Calculated properties

When C at the Σ3 (111)[1-10] symmetric tilt grain boundary in fcc Ir (most stable site, one solute atom per 0.77 nm²) is calculated with r²SCAN, the nearest Ir neighbour distance from the C solute is 2.03 angstrom, the Bader charge on the C solute atom is -0.67 e and the Voronoi atomic volume of segregated C is 8.4 Å³.